First-principles data

LDA run on β-Si3N4 in P63/m, (0001)-oriented surface, 5.9 Å thick layer finished: electron affinity χ = 4.19 eV; vs experiment: Si3N4 (amorphous): electron affinity 2 eV